Computed values

1. thortveitite-type scandium disilicate, zinc replacing silicon (ZnSi), 1 in 8: r2SCAN meta-GGA substitution energy E_sub 9.2 eV
2. Ti6InBi intermetallic in Pm-3, cubic, neutral bismuth monovacancy (VBi), 32-atom cell, from the pure elements: r2SCAN meta-GGA formation enthalpy 3.9 eV
3. W2Co3Pt4 intermetallic in C2/m, monoclinic: GGA-PBEsol average DOS within approximately ±0.2 eV of the Fermi level 0.871 states/eV per atom, DOS spin polarization near EF -47.53 %, G_Hill 136.1 GPa, isotropic Young's modulus in the Voigt–Reuss–Hill (VRH) scheme 353.0 GPa, maximum site-projected spin moment 1.183 Bohr magnetons, νH 0.297
4. CdI2-type silicon disulfide, isolated sheet, 1 layer: r2SCAN+rVV10 IP 6.8 eV
5. TaWO4 in Cm: TASK (remark: doubtful: the average over energy may be far from the value at the Fermi level itself, and can even change the other way) average DOS within approximately ±0.4 eV of the Fermi level 0.332 states/eV per atom
6. CrPd6Zn intermetallic in Pmmm, orthorhombic, nickel replacing zinc (NiZn), 1 in 4: GGA-PBEsol average DOS within approximately ±0.4 eV of the Fermi level 1.124 states/eV per atom, DOS spin polarization near EF -5.16 %, net spin magnetization integrated over the cell 0.898 Bohr magnetons, maximum site-projected spin moment 2.808 Bohr magnetons
7. Ir5Rh4 intermetallic in I4/mmm, tetragonal, (1 0 0) surface plane, 12.1 Å film: HSE06 hybrid DFT calculated bandgap 0.0 eV
8. Ti3TaMo8 intermetallic in Immm, orthorhombic: PET-OMat-S (machine-learned potential) frequency of the lowest Γ-point optical mode (negative values denote imaginary frequencies) 123.4 cm-1
9. Sc4Ru3In intermetallic in P4/mmm, tetragonal, neutral ruthenium monovacancy (VRu) (site 2 of 3), 32-atom cell, from the pure elements: r2SCAN meta-GGA formation enthalpy 1.0 eV
10. Zr3ZnIn2 intermetallic in P4/mmm, tetragonal: GGA-PBEsol enthalpy of formation -0.4 eV/atom
11. Ti2Ni3Cu3 in R32, (10-10) surface, 9.8 Å film: GGA-PBEsol surface energy 2.3 J/m^2
12. Cl2O4Sr, isolated sheet: DFT-LDA electron affinity (EA) 2.2 eV
13. PRu2SiSr in I4mm, tetragonal: MS-PBEl average DOS within approximately ±0.4 eV of the Fermi level 0.430 states/eV per atom
14. calcium palladium oxide CaPdO3 in Cmcm, orthorhombic, neutral antisite palladium on the calcium sublattice (PdCa), 30-atom cell: GGA-PBEsol net spin magnetization integrated over the cell 2 Bohr magnetons, maximum site-projected spin moment 0.806 Bohr magnetons
15. lutetium manganese germanide LuMn2Ge2 in I4/mmm, tetragonal, (1 0 0) surface plane, 7.7 Å film: HSE06 hybrid DFT calculated bandgap 0.0 eV
16. YNi4Zn8 intermetallic in C2/m, monoclinic, cobalt replacing nickel (CoNi), 1 in 8: r2SCAN+rVV10 average DOS within approximately ±0.4 eV of the Fermi level 0.528 states/eV per atom